Calculated properties

optB88-vdW//rev-vdW-DF2 run on reaction Ir(cod)* → Ir* + cod* on Al/Ir-terminated IrAl(110), cod: 1,5-cyclooctadiene (remark: the same calculation in rev-vdW-DF2 missed its lab check; a much lower path may exist; DFT didn't follow the whole path) finished: energy barrier for the surface reaction from the adsorbed initial state = 2.52 eV
RPBE//rev-vdW-DF2 run on CH₃NCH* dissociation to CH₂NCH* and H* on NiSi(010) with mixed Ni/Si termination (indexed with b < a < c) finished: energy barrier for the surface reaction from the adsorbed initial state = 0.94 eV
RPBE//rev-vdW-DF2 run on SiH₃* → SiH₂* + H* step on ruthenium/silicon-terminated CsCl-type RuSi(110) finished: energy barrier for the surface reaction from the adsorbed initial state = 0.67 eV
rev-vdW-DF2 run on CHCCH* → CHC* + CH* on Mo(110) (remark: this method missed its lab check) finished: energy barrier for the surface reaction from the adsorbed initial state = 0.51 eV
r2SCAN+rVV10//rev-vdW-DF2 run on the reaction Zn(C2H5)(hfac)* → Zn(hfac)* + C2H5* on Rh(111), hfac: hexafluoroacetylacetonate (remark: the same calculation in rev-vdW-DF2 missed its lab check; the slab's lower magnetic state isn't used) finished: energy barrier for the surface reaction from the adsorbed initial state = 0.12 eV, transition-state energy relative to the gas-phase reactant = -3.26 eV
optB88-vdW//rev-vdW-DF2 run on Pt(CH₃)₂(CO)₂* → Pt(CH₃)(CO)₂* + CH₃* on Si-terminated PtSi(011) (lattice parameters b < a < c) (remark: the same calculation in rev-vdW-DF2 missed its lab check; it probably has a faster way to split) finished: energy barrier for the surface reaction from the adsorbed initial state = 0.35 eV, transition-state energy relative to the gas-phase reactant = -1.09 eV
r2SCAN+rVV10//rev-vdW-DF2 run on CHOH* → HCO* + H* on Al/Rh-terminated RhAl(110) (remark: the same calculation in rev-vdW-DF2 missed its lab check) finished: energy barrier for the surface reaction from the adsorbed initial state = 0.38 eV
RPBE//rev-vdW-DF2 run on reaction Ru(Cp)* → Ru(cyclo[CCHCHCHCH])* + H* on Ru(0001) finished: energy barrier for the surface reaction from the adsorbed initial state = 1.27 eV